First-principles data

hafnium zirconium titanium oxide HfZrTi2O8 (C222, No. 21)
functional: revPBE
remark: doubtful: it includes the strain energy of another functional's geometry
ΔE_mix vs. I-4m2 HfTiO4 and I-4m2 ZrTiO4: 0.421 meV atom⁻¹